| compound | system | method | remark | result |
|---|---|---|---|---|
| polar orthorhombic ZrO2 (space group 29) with cation-site Y at 12.5% and compensating O vacancies on 3.12% of the O sublattice | (111) film at +2% biaxial strain, one quasi-random Zr28Y4O62 cell | r2SCAN+rVV10 | not checked against measurements; the polar phase is strongly distorted; a more distorted form of the stress-free polar phase is lower | calculated electronic band gap (counting any defect levels) 3.93 eV |
| Ta- and N-doped o-HfO2 (Pca2₁), Ta on 6.25% of cation sites and N on 3.12% of anion sites | stress-free, one quasi-random Hf30Ta2O62N2 cell | HSE06 | not checked against measurements | calculated electronic band gap (counting any defect levels) 5.07 eV |
| wurtzite ZnO with Na on 4.17% of the cation sites and compensating vacancies on 2.08% of the O sites | stress-free, one quasi-random Zn46Na2O47 cell | HSE06 | this method missed its lab check | calculated electronic band gap (counting any defect levels) 2.45 eV |
| perovskite cell of 8 SrTiO3 units with co-substitution of 2 Sr by La and 2 Ti by Ga | one quasi-random cell, stress-free, space group Amm2 | HSE06 on r2SCAN+rVV10 geometries | not checked against measurements; its symmetry isn't settled | calculated electronic band gap 3.56 eV |
| wurtzite AlN with Ga on 16.7% of the cation sites and Gd on 16.7% of the cation sites | stress-free, one quasi-random Al32Ga8Gd8N48 cell | HSE06 | this method missed its lab check; 4f levels left out | calculated electronic band gap (counting any defect levels) 3.97 eV |
| tetragonal (P42/nmc) HfO2 co-doped with Al on 12.5% and Ti on 6.25% of the cation sites, with compensating vacancies on 3.12% of the O sites | stress-free, one quasi-random Hf26Al4Ti2O62 cell | HSE06 | not checked against measurements; the tetragonal cell is distorted, and is tetragonal only on average | calculated electronic band gap (counting any defect levels) 4.82 eV |
| HfO2 in the orthorhombic Pbcn structure with 6.25% Ca and 6.25% Mo substitution on the cation sublattice | stress-free, one quasi-random Hf28Ca2Mo2O64 cell | HSE06 on r2SCAN+rVV10 geometries | not checked against measurements | calculated electronic band gap (counting any defect levels) 3.55 eV |
| In-substituted AlN in the zinc blende structure, with an In cation site fraction of 25% | stress-free, one quasi-random Al36In12N48 cell | HSE06 on r2SCAN+rVV10 geometries | this method missed its lab check | calculated electronic band gap (counting any defect levels) 3.48 eV |
| rutile TiO2 with 2 La for Ti and 1 O vacancy in 8 formula units | lowest arrangement found, (001) film at 0% biaxial strain, space group P1 | LDA | not checked against measurements; the rutile cell is partly reconstructed | calculated electronic band gap 2.65 eV |
| h-BN-like bulk ZnO (layers kept flat) with 50 cat.% Mg filling consecutive basal planes one at a time | stress-free, Zn24Mg24O48 cell | LDA | the same calculation in HSE06 missed its lab check | calculated electronic band gap (counting any defect levels) 2.05 eV |
| antipolar orthorhombic (Pbca) HfO2 doped with 12.5 cat.% Bi, charge-compensated by oxygen vacancies on 3.12% of the O sites | stress-free, one quasi-random Hf28Bi4O62 cell | PBEsol | not checked against measurements | calculated electronic band gap (counting any defect levels) 2.65 eV |
| monoclinic (P21/c) Hf0.5Zr0.5O2 with La on 3.12% of the cation sites, Sc on 3.12% of the cation sites and compensating vacancies on 1.56% of the O sites | stress-free, one quasi-random Hf15Zr15LaScO63 cell | HSE06 on r2SCAN+rVV10 geometries | not checked against measurements | calculated electronic band gap (counting any defect levels) 5.03 eV |
| antipolar orthorhombic (Pbca) Hf0.5Zr0.5O2 with Sb on 18.8% of the cation sites and compensating vacancies on 4.69% of the O sites | stress-free, one quasi-random Hf13Zr13Sb6O61 cell | HSE06 on r2SCAN+rVV10 geometries | not checked against measurements; the antipolar phase is strongly distorted | calculated electronic band gap (counting any defect levels) 2.95 eV |
| 2D GeS (monolayer, SnS prototype) | at +1% biaxial strain, relaxed from a polar start | r2SCAN+rVV10 | not checked against measurements | calculated electronic band gap 2.04 eV |
| polar orthorhombic (Pca21) Hf0.5Zr0.5O2 with Ta on 6.25% of the cation sites and N on 3.12% of the anion sites | stress-free, one quasi-random Hf15Zr15Ta2O62N2 cell, uniform polarization reversal through the tetragonal structure | HSE06 on r2SCAN+rVV10 geometries | - | calculated electronic band gap (at the transition state) 5.19 eV |
| magnesium-doped wurtzite ZnO (66.7% of cation sites) | (0001) film at -1% biaxial strain, one quasi-random Mg32Zn16O48 cell, lowest unconstrained path found for polarization reversal in 48 formula units | HSE06 on r2SCAN+rVV10 geometries | - | calculated electronic band gap (at the transition state) 4.15 eV |
| tetragonal (P42/nmc) Hf0.5Zr0.5O2:Gd with Gd at a cation-site fraction of 12.5% and compensating V_O at an O-site fraction of 3.12% | stress-free, one quasi-random Hf14Zr14Gd4O62 cell | HSE06 | not checked against measurements; the tetragonal cell is distorted, and is tetragonal only on average; nearer to cubic than to tetragonal; 4f levels left out | calculated electronic band gap (counting any defect levels) 5.64 eV |
| wurtzite-type GaN with zinc substituted on 16.7% and titanium on 16.7% of the cation sites | stress-free, one quasi-random Ga32Zn8Ti8N48 cell | HSE06 on r2SCAN+rVV10 geometries | this method missed its lab check | calculated electronic band gap (counting any defect levels) 2.47 eV |
| rutile TiO2 with 2 Al for Ti and 1 O vacancy in 8 formula units | lowest arrangement found, (110) film at +2% biaxial strain, space group Cm | HSE06 on r2SCAN+rVV10 geometries | not checked against measurements | calculated electronic band gap 3.84 eV |
| scandium-doped wurtzite GaN (33.3% of cation sites) | (0001) film at -1% biaxial strain, one quasi-random Ga32Sc16N48 cell, lowest unconstrained path found for polarization reversal in 48 formula units | HSE06 on r2SCAN+rVV10 geometries | - | calculated electronic band gap (at the transition state) 3.44 eV |
| oxygen-deficient HfO2 in the antipolar Pbca phase, with 3.12% of oxygen sites empty and no charge compensation | clamped to the polar phase's (001) plane at 0% biaxial strain, in its own lowest orientation, Hf32O62 cell | HSE06 on r2SCAN+rVV10 geometries | not checked against measurements | calculated electronic band gap (counting any defect levels) 2.25 eV |
| rock salt Al0.67Sc0.33N with Gd on 2.08% of the cation sites | stress-free, one quasi-random Al31Sc16GdN48 cell | LDA | the same calculation in HSE06 missed its lab check; 4f levels left out | calculated electronic band gap (counting any defect levels) 0.90 eV |
| perovskite-type SrTiO3 in which barium replaces 3 of the strontium atoms in 8 formula units | one quasi-random cell, stress-free, space group Cm | DD-PBE0 on r2SCAN+rVV10 geometries | not checked against measurements | calculated electronic band gap 3.52 eV |
| tetragonal HfO2:Al,Ta (P42/nmc, 6.25% Al and 6.25% Ta relative to all cations) | clamped to the polar phase's (001) plane at -2% biaxial strain, in its own lowest orientation, one quasi-random Hf28Al2Ta2O64 cell | HSE06 on r2SCAN+rVV10 geometries | not checked against measurements; the tetragonal cell is distorted, and is tetragonal only on average | calculated electronic band gap (counting any defect levels) 5.47 eV |
| tetragonal (P42/nmc) ZrO2:Co with Co at a cation-site fraction of 9.38% and compensating V_O at an O-site fraction of 4.69% | stress-free, one quasi-random Zr29Co3O61 cell | r2SCAN | not checked against measurements; the tetragonal cell is distorted, and is tetragonal only on average | calculated electronic band gap (counting any defect levels) 1.58 eV |
| polar orthorhombic (Pca2_1) Hf0.5Zr0.5O2, La on 3.12% of cation sites, Y on 3.12% of cation sites, compensating O vacancies on 1.56% of O sites | stress-free, one quasi-random Hf15Zr15LaYO63 cell, uniform polarization reversal with the polar and spacer layers swapping roles | HSE06 on r2SCAN+rVV10 geometries | the band's highest image may be no saddle; another path to the same state is lower | calculated electronic band gap (at the transition state) 5.01 eV |
| HfO2 in the antipolar Pbca structure with a cation-site Ti doping level of 12.5% | stress-free, one quasi-random Hf28Ti4O64 cell | LDA | not checked against measurements | calculated electronic band gap (counting any defect levels) 2.98 eV |
| Hf0.5Zr0.5O2 in the polar orthorhombic Pca2_1 phase | (111) film at -3% biaxial strain, one quasi-random Hf16Zr16O64 cell, uniform polarization reversal with oxygen crossing the cation planes, through Pbcm | HSE06 on r2SCAN+rVV10 geometries | - | calculated electronic band gap (at the transition state) 5.50 eV |
| wurtzite-type AlN with calcium substituted on 16.7% and titanium on 16.7% of the cation sites | (0001) film at 0% biaxial strain, one quasi-random Al32Ca8Ti8N48 cell | PBEsol | the same calculation in HSE06 missed its lab check | calculated electronic band gap (counting any defect levels) 1.36 eV |
| Sc,Ta-codoped polar orthorhombic HfO2 (Pca2₁) with 3.12% Sc and 3.12% Ta on the cation sites | stress-free, one quasi-random Hf30ScTaO64 cell | HSE06 | not checked against measurements | calculated electronic band gap (counting any defect levels) 5.41 eV |
| polar orthorhombic (Pca21) ZrO2 with La on 12.5% of the cation sites and Nb on 12.5% of the cation sites | stress-free, one quasi-random Zr24La4Nb4O64 cell, uniform polarization reversal through the tetragonal structure | HSE06 on r2SCAN+rVV10 geometries | the polar phase is strongly distorted | calculated electronic band gap (at the transition state) 4.73 eV |
| anatase cell of 16 TiO2 units with barium replacing 1 of the titanium atoms and 2 H in the interstices | lowest arrangement found, stress-free, space group C2 | DD-PBE0 on r2SCAN+rVV10 geometries | not checked against measurements | calculated electronic band gap 3.55 eV |